First-principles data

- ordered In0.8Al0.2As0.6Sb0.4 (R3m), +0.75% biaxial strain in the (0001) plane: HSE volume per atom 30.2 Å^3/atom